{"compound": "chalcopyrite cadmium silicon diarsenide", "method": "HSE06+D3", "formation energy [eV/atom]": -0.1, "observed": "formation enthalpy = -74.5 kJ/mol"}
{"compound": "Sr2Pd2Ag15", "space_group": "R-3m", "method": "r2SCAN", "formation energy [eV/atom]": -0.1}
{"compound": "chalcopyrite-type LiPN2", "method": "r²SCANh", "formation energy [eV/atom]": -1.0}
{"compound": "ordered Mg0.5Cd0.5Ag", "space_group": "#225", "method": "r2SCAN", "formation energy [eV/atom]": -0.2}